Compound  Symmetry  System  Functional  Remark  Result
amorphous In-Zn-O with In:Zn = 1:5  -  In atom (bonded to 6 O; 2.70 Å from the defect) at interstitial H (charge +1; as a hydroxyl; nearest metals Zn at 2.4 Å, Zn at 2.4 Å, Zn at 2.5 Å, In at 2.7 Å and Zn at 2.7 Å)  HSE06 on r²SCAN geometries  such values missed their lab check, which had only other elements; a learned potential made the glass  C_Q(¹¹⁵In) 211 MHz
Si–H bond cleavage in SiH(OH)2-H by H2O in aqueous solution  -  neat H₂O, associative path, 3 added explicit H₂O  ωB97M-V/SMD//B3LYP-D4  this method missed its lab check; in ωB97M-V/SMD it lies below a neighboring minimum, so is no barrier from that side  Gibbs free energy difference ΔG at 25 °C of transition state 1 (Si-O formation accompanied by H transfer) with respect to the sum of the isolated reactants 75.1 kJ mol⁻¹
CdSe  P63mc, no. 186  wurtzite phase, under uniaxial tensile stress in the [2-1-10] direction  r2SCAN meta-GGA  -  minimum phonon frequency over q-points commensurate with a small supercell at a tensile strain of 20% (excluding acoustic modes at Γ, imaginary given as negative) 0.71 THz
aqueous conversion of [Cd(C2H7O7P2)(H2O)4]⁺ (octahedral, singlet, ligand bound by 1 alcohol OH and 1 phosphoryl O, protonated at coordinated alcohol O and phosphoryl O ×3) to [Cd(C2H7O7P2)(H2O)5]⁺ (octahedral, singlet, ligand bound by 1 phosphoryl O, protonated at alcohol O and phosphoryl O ×3)  -  balanced by liquid water; ligand, in any protonation state: 1-hydroxyethane-1,1-diphosphonate  ωB97M-V/SMD//B3LYP-D4 with no outer waters  not checked against measurements  standard Gibbs free energy change at 25 °C 6.0 kJ mol⁻¹
bare GaN(10-10)  -  band of the antisymmetric deformation of CH3 bonded to N (the higher in wavenumber of 2 such; 2 modes per cell) at the reacting site after the step SiMe3(NMe2) → SiMe3* + NMe2*, simulation cell of 1.0 nm²  GGA-PBEsol  not checked against measurements; the product may have lower forms  IR intensity per cell with the field normal to the surface 1.3 km/mol
Ga DB backed by three N atoms near the interface of SiO2 with the polar faces of Al0.25Ga0.75N  -  0.6 Å into the Al0.25Ga0.75N from interface 1, the metal face, (0001), of Al0.25Ga0.75N against SiO2, total charge 0, reaction: among the atoms of Ga-H + HF, a step that breaks Ga-H and F-H and forms Al-F and H-H  HISS  one path at one site in one model; an end point may not be fully relaxed; the path dips below its start; not checked against measurements  reaction energy -0.51 eV
α-cristobalite SiO2(101) with a single-silanol density of 4.9 nm⁻²  -  reaction O-SiH2(NHtBu)* + N2O → O-SiH(NHtBu)(OH)* + N2 (oxidant's insertion; following O-H* + SiH2(NHtBu)2 → O-SiH2(NHtBu)* + tBuNH2; the grafted Si is bonded to one O of the surface), simulation cell of area 1.63 nm²  r²SCAN+rVV10  -  final length of the Si-O bond formed in the reaction 1.64 Å; final length of the H-O bond formed in the reaction 0.98 Å
ordered Hf0.5Zr0.5O2  Pc, no. 7  O–Si defect pair (O_i–Si_Hf), polar orthorhombic phase, Hf and Zr in alternate (001) planes, charge -1, spin 1/2, about C1 symmetry, nucleus: O with 1 Si at 1.75 Å, 1 O at 1.98 Å and 2 Zr at 2.14 to 2.29 Å, part of the defect and with the most spin  HSE06 hybrid DFT  this charge is never the stable one  ¹⁷O HFC principal value A_ii (lowest in magnitude) 6.71 MHz; intermediate-magnitude principal value of the ¹⁷O hyperfine tensor 8.54 MHz; largest-magnitude principal value of the ¹⁷O hyperfine tensor -238 MHz; core spin-polarisation contribution to A_iso(¹⁷O) 70.5 MHz
otherwise H-covered InN(0001)  -  reaction GaCl3(g) + NH2* → NH(GaCl2)* + HCl(g) (exchange with a surface group; the two bonds swap partners) at a surface In atom, H on three top atoms in four, a neighbouring In bears H, 1.30 nm² cell  r²SCAN+rVV10  other bonds change too; the saddle may be that of another motion; the surface rearranged as it relaxed  ΔE_ZPE of the barrier from an intermediate -0.18 eV; zero-point vibrational energy (ZPVE) correction to the TS energy, relative to the separated reactants -0.13 eV
a single Pt adatom at a B step (with a triangular microfacet) of Os(0001)  -  -  GGA-PBEsol  the same calculation in r2SCAN+rVV10 missed its lab check on metal adatoms  atomic adsorption energy at the ascending step edge, relative to the free atom (negative if bound) -6.806 eV
amorphous HfO2 on amorphous InGa3Zn2O8  -  O atom (bonded to 3 Hf at 2.05 to 2.21 Å; 3.1 Å from the defect's centre; 3.4 Å into the amorphous HfO2 from the interface) at an O vacancy with added 2 F (charge 0; 1.4 Å into the amorphous HfO2 from the interface) in a stack  PBEsol ΔSCF on HSE06 geometries  atoms' shifts narrowly missed their lab check; one small model of the interface; includes a wider rearrangement of the stack  ΔBE (O 1s, same atom, with defect minus without) -0.55 eV; initial-state contribution to the O 1s core-level shift relative to the same atom without the defect -0.49 eV; core-hole screening contribution to the O 1s shift with respect to the same atom in the absence of the defect -0.06 eV
surface decomposition of CH2CHNCH2* to CH2CHNCH* + H* on the Al termination of NiAl(100)  -  -  optB88-vdW//rev-vdW-DF2  not checked against measurements  reaction energy at infinite separation of the adsorbed species 0.32 eV
a-In–Ga–Zn–O with cation ratio In:Ga:Zn = 3:1:1  -  O atom (bonded to 4 In; 2.78 Å from the defect) at an O vacancy with one H 2.1 Å away (charge -1; as H on metal; the missing O was bonded to 1 In and 3 Zn; the metals nearest to the vacant site are Zn at 1.6 Å, Zn at 1.9 Å, In at 2.0 Å, Zn at 2.7 Å and Zn at 3.3 Å)  LAK on r²SCAN geometries  such values missed their lab check; a learned potential made the glass; it may ionize in a larger cell; metals trap two of the electrons, and in HSE06 such forms are almost never as stable as charge +1  NQCC C_Q for ¹⁷O -2.85 MHz
CH3CHC* dissociation to CH2CHC* + H* at the (111) surface of platinum  -  -  RPBE//rev-vdW-DF2  not checked against measurements  reaction energy at infinite separation of the adsorbed species 0.39 eV
amorphous In-Zn oxide (In:Zn = 1:2)  -  Zn atom (bonded to 4 O; 3.75 Å from the defect) at an O vacancy holding one H (charge -1; as H on metal; the missing O was bonded to 1 In and 3 Zn; nearest metals Zn at 1.9 Å, Zn at 2.1 Å, In at 2.3 Å, Zn at 2.4 Å and Zn at 2.8 Å)  HSE06 on r²SCAN geometries  such values missed their lab check; a learned potential made the glass; it may ionize in a larger cell; metals trap two of the electrons, and in HSE06 such forms are almost never as stable as charge +1  ⁶⁷Zn C_Q -15.6 MHz
perovskite-phase KTaO3 with Na occupying 2 of the K sites in 8 formula units  -  single SQS cell clamped at its stress-free shape and volume, P4/mmm space group, pseudocubic setting with a ≤ b ≤ c, one domain, T = 0 K  GGA-PBEsol  the same calculation in r2SCAN+rVV10 missed its lab check; a very soft mode makes the permittivity uncertain along one axis; functionals disagree over twofold along one direction; the soft mode is very sensitive to the pseudopotentials  average static dielectric constant 399; total (electronic + ionic) dielectric constant along a 371; static relative permittivity along the b axis 371; zero-frequency relative permittivity for E ∥ c 453